{"compound": "4H-SiC", "space_group": "P63mc", "system": "Ge on Si's site next to O on C's site, in its lowest form at each charge", "method": "r2SCAN", "remark": "not checked against measurements", "Ω_rel for q = +2 with EF at the valence-band maximum [Å³]": 1.9, "charge-state +2 relaxation volume, Fermi level pinned to the conduction band edge [Å³]": 2.6, "rate of change of the formation energy with equibiaxial tensile strain in (001), charge +2, Fermi level at the top of the valence band [meV/%]": -103, "strain derivative of the defect formation energy under uniaxial tension along [100], charge state +2, Fermi level at the VBM [meV/%]": -41}